ZnO (P63mc) with Ge on 2.78% of the Zn sites (1.2×10²¹ cm⁻³), periodic array of neutral dopants, at the undoped r2SCAN lattice, site symmetry 3m, no spin-orbit coupling by r²SCAN (remark: the same calculation in HSE06 missed its lab check; another form is close in energy, and other methods may prefer it) → theoretical Δ(E_C − E_V) of the pristine host with the same density n of jellium-compensated electrons -0.050 eV, optical bandgap increase of the undoped host with as many excess electrons in a homogeneous neutralizing background 1.854 eV, m*_opt (undoped host + jellium, same electron concentration) 0.565 m0, unscreened plasma frequency of the undoped host with the same number of electrons in a jellium background 2.40 eV
Al_Cd-doped wurtzite CdSe (P63mc, 6.25% of Cd sites, 1.1×10²¹ cm⁻³), periodic array of neutral dopants, at the undoped r2SCAN+rVV10 lattice, no spin-orbit coupling by r²SCAN (remark: the same calculation in HSE06 missed its lab check) → theoretical Δ(E_C − E_V) of the pristine host with the same density n of jellium-compensated electrons -0.033 eV, optical bandgap increase of the undoped host with as many excess electrons in a homogeneous neutralizing background 1.533 eV, m*_opt (undoped host + jellium, same electron concentration) 0.469 m0, unscreened plasma frequency of the undoped host with the same number of electrons in a jellium background 1.80 eV
2H-MoTe2 (space group P63/mmc) with As replacing 1.56% of the Te atoms (4.1×10²⁰ cm⁻³), bulk layered crystal, periodic array of neutral dopants, at the undoped r2SCAN+rVV10 lattice, no spin-orbit coupling by LAK on r²SCAN+rVV10 geometries (remark: the same calculation in HSE06 missed its lab check) → theoretical bandgap shift of the undoped host with the same number of holes and a uniform compensating background 0.000 eV
InN (P63mc) at a doping level of 2.0×10²¹ cm⁻³ (6.25% substitution of N by O), periodic array of neutral dopants, at the undoped r2SCAN lattice, no spin-orbit coupling by HSE06 on r²SCAN geometries (remark: this method missed its lab check) → theoretical Δ(E_C − E_V) of the pristine host with the same density n of jellium-compensated electrons -0.182 eV, optical bandgap increase of the undoped host with as many excess electrons in a homogeneous neutralizing background 2.281 eV, m*_opt (undoped host + jellium, same electron concentration) 0.514 m0, unscreened plasma frequency of the undoped host with the same number of electrons in a jellium background 2.32 eV
InSb (F-43m) with Mg replacing 3.12% of the In atoms (4.5×10²⁰ cm⁻³), periodic array of neutral dopants, at the undoped r2SCAN+rVV10 lattice, no spin-orbit coupling by HSE06 on r²SCAN geometries (remark: this method missed its lab check) → theoretical bandgap shift of the undoped host with the same number of holes and a uniform compensating background -0.012 eV, shift of the absorption edge to higher energy in the dopant-free host with the same number of holes in jellium 0.392 eV, optical mass of the pristine host at the same hole density with compensating jellium 0.369 m0, unscreened plasma energy of the undoped host at the same hole concentration with a jellium background 1.30 eV
wurtzite CdSe (P63mc) with I on 1.39% of the Se sites (2.4×10²⁰ cm⁻³), periodic array of neutral dopants, at the undoped r2SCAN+rVV10 lattice, no spin-orbit coupling by r²SCAN (remark: the same calculation in HSE06 missed its lab check) → theoretical Δ(E_C − E_V) of the pristine host with the same density n of jellium-compensated electrons -0.007 eV, optical bandgap increase of the undoped host with as many excess electrons in a homogeneous neutralizing background 0.900 eV, m*_opt (undoped host + jellium, same electron concentration) 0.260 m0, unscreened plasma frequency of the undoped host with the same number of electrons in a jellium background 1.14 eV
InP (F-43m) with Mn replacing 3.12% of the In atoms (6.1×10²⁰ cm⁻³), periodic array of neutral dopants, at the undoped r2SCAN+rVV10 lattice, site symmetry -43m, no spin-orbit coupling by TASK on r²SCAN geometries (remark: the same calculation in HSE06 missed its lab check) → theoretical bandgap shift of the undoped host with the same number of holes and a uniform compensating background 0.015 eV, shift of the absorption edge to higher energy in the dopant-free host with the same number of holes in jellium 0.343 eV, optical mass of the pristine host at the same hole density with compensating jellium 0.500 m0, unscreened plasma energy of the undoped host at the same hole concentration with a jellium background 1.30 eV
wurtzite CdS (P63mc) with Ga on 6.25% of the Cd sites (1.2×10²¹ cm⁻³), periodic array of neutral dopants, at the undoped r2SCAN+rVV10 lattice, no spin-orbit coupling by r²SCAN (remark: the same calculation in HSE06 missed its lab check) → theoretical Δ(E_C − E_V) of the pristine host with the same density n of jellium-compensated electrons -0.037 eV, optical bandgap increase of the undoped host with as many excess electrons in a homogeneous neutralizing background 1.548 eV, m*_opt (undoped host + jellium, same electron concentration) 0.507 m0, unscreened plasma frequency of the undoped host with the same number of electrons in a jellium background 1.84 eV
2H-MoTe2 (space group P63/mmc) with V replacing 4.17% of the Mo atoms (5.4×10²⁰ cm⁻³), bulk layered crystal, periodic array of neutral dopants, at the undoped r2SCAN+rVV10 lattice, no spin-orbit coupling by r²SCAN on r²SCAN+rVV10 geometries (remark: the same calculation in HSE06 missed its lab check) → theoretical bandgap shift of the undoped host with the same number of holes and a uniform compensating background 0.005 eV
AlP (F-43m) at 6.25% S occupancy of the P site (1.5×10²¹ S atoms per cm³), periodic array of neutral dopants, at the undoped r2SCAN lattice, no spin-orbit coupling by LAK on r²SCAN geometries (remark: the same calculation in HSE06 missed its lab check) → theoretical Δ(E_C − E_V) of the pristine host with the same density n of jellium-compensated electrons -0.013 eV, m*_opt (undoped host + jellium, same electron concentration) 0.483 m0, unscreened plasma frequency of the undoped host with the same number of electrons in a jellium background 2.08 eV
2H-MoTe2 (P63/mmc) with V on 2% of the Mo sites (2.6×10²⁰ cm⁻³), bulk layered crystal, periodic array of neutral dopants, at the undoped r2SCAN+rVV10 lattice, no spin-orbit coupling by LAK on r²SCAN+rVV10 geometries (remark: the same calculation in HSE06 missed its lab check) → theoretical bandgap shift of the undoped host with the same number of holes and a uniform compensating background 0.000 eV
Si3Ge (P-4m2) with Te on 3.12% of the Ge sites (3.8×10²⁰ cm⁻³), ordered alloy, periodic array of neutral dopants, at the undoped r2SCAN lattice, no spin-orbit coupling by HSE06 on r²SCAN geometries (remark: this method missed its lab check) → theoretical Δ(E_C − E_V) of the pristine host with the same density n of jellium-compensated electrons -0.044 eV
InN (P63mc) at a doping level of 2.0×10²¹ cm⁻³ (6.25% substitution of In by Ge), periodic array of neutral dopants, at the undoped r2SCAN lattice, no spin-orbit coupling by TASK on r²SCAN geometries (remark: the same calculation in HSE06 missed its lab check) → theoretical Δ(E_C − E_V) of the pristine host with the same density n of jellium-compensated electrons -0.103 eV, optical bandgap increase of the undoped host with as many excess electrons in a homogeneous neutralizing background 2.265 eV, m*_opt (undoped host + jellium, same electron concentration) 0.525 m0, unscreened plasma frequency of the undoped host with the same number of electrons in a jellium background 2.29 eV
InAlP2 (P-4m2) with Cd on 3.12% of the In sites (3.4×10²⁰ cm⁻³), ordered alloy, periodic array of neutral dopants, at the undoped r2SCAN lattice, no spin-orbit coupling by TASK on r²SCAN geometries (remark: the same calculation in HSE06 missed its lab check; the band edge that is followed isn't the host's outermost in this method) → theoretical bandgap shift of the undoped host with the same number of holes and a uniform compensating background 0.016 eV
In-doped MgZnO2 (Pmc2₁), 6.25% In_Zn, 1.3×10²¹ cm⁻³, ordered alloy, periodic array of neutral dopants, at the undoped r2SCAN lattice, no spin-orbit coupling by TASK on r²SCAN geometries (remark: the same calculation in HSE06 missed its lab check) → theoretical Δ(E_C − E_V) of the pristine host with the same density n of jellium-compensated electrons -0.095 eV, optical bandgap increase of the undoped host with as many excess electrons in a homogeneous neutralizing background 0.948 eV, m*_opt (undoped host + jellium, same electron concentration) 0.512 m0, unscreened plasma frequency of the undoped host with the same number of electrons in a jellium background 1.89 eV
ZnTe (F-43m) with Sb on 6.25% of the Te sites (1.1×10²¹ cm⁻³), periodic array of neutral dopants, at the undoped r2SCAN+rVV10 lattice, no spin-orbit coupling by HSE06 on r²SCAN geometries (remark: this method missed its lab check) → theoretical bandgap shift of the undoped host with the same number of holes and a uniform compensating background -0.010 eV, shift of the absorption edge to higher energy in the dopant-free host with the same number of holes in jellium 0.460 eV, optical mass of the pristine host at the same hole density with compensating jellium 0.533 m0, unscreened plasma energy of the undoped host at the same hole concentration with a jellium background 1.70 eV